Computed values

## Sr<sub>2</sub>TlInBr<sub>5</sub>Cl in P1
LDA results
remark: doubtful: it includes the strain energy of another functional's geometry
excess enthalpy over a mechanical mixture of R3 Sr<sub>2</sub>TlInBr<sub>6</sub> and R3 Sr<sub>2</sub>TlInCl<sub>6</sub>: 0.518 meV/atom